DFT results

Within PBEsol ΔSCF on r²SCAN+rVV10 geometries, a Cr atom (in C5CrO5; bonded to 5 C, and to 3 Ru of the surface) of reacted Cr(CO)6 (split into C5CrO5 (on Ru) and CO (on Ru)) on O(2×2)/Ru(0001) surface with hcp-site O at 1/4 ML coverage (θ = 0.99 nm⁻²) (remark: its lab check passed, but had no case like this; its calibration, in a metal, may not carry over; other products may be lower; less sure for a transition metal in a compound) is found to have a Cr 2p3/2 binding energy (referenced to the Fermi level, calibrated to one measured line) of 574.07 eV.